First-principles data

Compound & System & Method & Remark & Result \\
\hline
Si(111), with one Br on each top Si atom & etch step (*Si)3SiBr + HF(g) → (*Si)3SiF + HBr(g) (HF replacing Br), 1.15 nm² cell & rev-vdW-DF2//r2SCAN+rVV10 & not checked against measurements & adsorption energy before reaction (negative if bound) -0.17 eV; reaction energy (from the separated reactants to the separated products) -0.12 eV; reaction energy (from the separated reactants to the adsorbed products, before desorption) -0.37 eV; desorption energy of the gaseous product 0.25 eV \\
Si0.5Ge0.5(100)-(2×1), with one Cl on each dimer atom & etch step (*Ge)(*Si)SiCl2 + HCl(g) → (*Si)SiCl3 + *GeH (HCl breaking the Si-Ge back bond; once the site has reacted with 1 Cl2), 1.22 nm² cell & r2SCAN+rVV10 & not checked against measurements; includes the strain of a crowded layer; one random arrangement of the alloy & adsorption energy before reaction (negative if bound) -0.18 eV; reaction energy (from the separated reactants to the product, at the best site found) -0.69 eV \\
H-Ge(100) surface (2×1, 1 H on each dimer atom) & etch step (*Ge)2(*GeH)GeF + H2O(g) → (*Ge)(*GeH)GeF(OH) + *GeH (H2O breaking the Ge-Ge back bond), computational cell spanning 1.28 nm² in the surface plane & rev-vdW-DF2//r2SCAN+rVV10 & not checked against measurements & adsorption energy before reaction (negative if bound) -0.42 eV; reaction energy (from the separated reactants to the product) 0.38 eV \\
pristine α-Al2O3(0001) & ligand transfer O* + COCl2 → O-COCl* + Cl*, which hands Cl to a top Al atom (originally bonded to 3 O), simulation cell with a 1.37 nm² cross-section parallel to the surface & RPBE//r2SCAN+rVV10 & not checked against measurements & adsorption energy before reaction (negative if bound) -0.25 eV; reaction energy (from the separated reactants to the product) -1.91 eV; reaction energy (from the separated reactants to the product, at the best site found) -1.88 eV \\
a-SiO2 surface at a coverage of 4.1 F nm⁻² & etch step (*O)2SiF2 + CF4(g) → (*O)SiF3 + *OCF3 (CF4 breaking the Si-O back bond), at the Si atom initially bonded to two F (1.56, 1.58 Å) and two O (1.60, 1.61 Å), 1.61 Å bond cleaved, 1.45 nm² surface cell & HSE06-D3(BJ)//r2SCAN+rVV10 & not checked against measurements; one patch of a glass that a learned potential made; one site of one small amorphous model; the surface is metastable, as it has a lower form & adsorption energy before reaction (negative if bound) -0.23 eV; reaction energy (from the separated reactants to the product) 0.22 eV \\
β-Si3N4(0001) with 6.0 NH2 and 6.0 NH per nm² & reaction N-SiH(NMe2)2* + H → N-SiH(NMe2)(NMeCH2)* + H2 (hydrogen abstraction by a radical; following N-H* + SiH(NMe2)3 → N-SiH(NMe2)2* + HNMe2; the grafted Si is bonded to one NH of the surface), 1.50 nm² cell & ωB97M-V//r2SCAN+rVV10 with a CCSD(T) cluster correction & not checked against measurements & adsorption energy before reaction (negative if bound) 0.16 eV; reaction energy (from the separated reactants to the separated products) -0.48 eV; reaction energy (from the separated reactants to the adsorbed products, before desorption) -0.51 eV; desorption energy of the gaseous product 0.03 eV \\
(0001) LaF3 surface & ligand transfer F* + Si(CH3)4 → CH3* + SiF(CH3)3, which hands CH3 to a top La atom (originally bonded to 9 F), simulation cell with a 1.33 nm² cross-section parallel to the surface & rev-vdW-DF2//r2SCAN+rVV10 & not checked against measurements & adsorption energy before reaction (negative if bound) -0.37 eV \\
bare surface of noncrystalline InGaZnO4 & etch step *ZnCl + HCl(g) → *ZnCl-Cl + H (on 1 O) (HCl splitting its H-Cl bond; once the site has reacted with 1 HCl), at a site with one Zn that starts bonded to O at 1.96, O at 1.97, O at 2.05 and Cl at 2.30 Å, 1.16 nm² cell & RPBE//r2SCAN+rVV10 & not checked against measurements; one patch of a glass that a learned potential made; the reference surface relaxed to a lower form & adsorption energy before reaction (negative if bound) -0.04 eV; reaction energy (from the separated reactants to the product) -0.44 eV \\
clean (-111) facet of m-ZrO2 & etch step CH3Cl(g) → CH3 (on 1 O) + Cl (on 1 Zr) (CH3Cl breaking its C-Cl bond), simulation cell with a 1.33 nm² cross-section parallel to the surface & rev-vdW-DF2//r2SCAN+rVV10 & not checked against measurements & adsorption energy before reaction (negative if bound) -0.65 eV; reaction energy (from the separated reactants to the product) -1.28 eV \\
fully strained Si0.75Ge0.25(001)-(2×1) on the Si lattice, Cl-covered, in-plane strain −1.0% & reaction H(g) + Cl* → HCl(g) (abstraction by a radical) at a surface Si atom, cell cross-section 2.36 nm² parallel to the surface & HSE06-D3(BJ)//r2SCAN+rVV10 & not checked against measurements; one random arrangement of the alloy & adsorption energy before reaction (negative if bound) -0.02 eV; reaction energy (from the separated reactants to the separated products) -0.32 eV; reaction energy (from the separated reactants to the adsorbed products, before desorption) -0.62 eV; desorption energy of the gaseous product 0.30 eV \\
otherwise H-saturated 4H-SiC(000-1) & reaction SiH3Cl(g) → SiH3* + Cl* (dissociative adsorption) at two neighbouring top atoms (bare C and bare C), cell cross-section 0.98 nm² parallel to the surface & RPBE//r2SCAN+rVV10 & not checked against measurements & adsorption energy before reaction (negative if bound) 0.20 eV; reaction energy (from the separated reactants to the product) -1.88 eV \\
bare Nb(110) & etch step HF(g) → F (on 3 Nb) + H (on 3 Nb) (HF breaking its H-F bond), 1.23 nm² cell & rev-vdW-DF2//r2SCAN+rVV10 & not checked against measurements & adsorption energy before reaction (negative if bound) -0.32 eV; reaction energy (from the separated reactants to the product) -2.39 eV \\
clean mixed-dimer GaP(001)-(2×4) surface & reaction PH3(g) → PH2* + H* (dissociative adsorption; PH2 goes to the Ga atom and H to the P atom) at the two atoms of one dimer (bare Ga and bare P), cell cross-section 2.36 nm² parallel to the surface & ωB97M-V//r2SCAN+rVV10 & not checked against measurements & adsorption energy before reaction (negative if bound) -0.64 eV; reaction energy (from the separated reactants to the product) -0.93 eV \\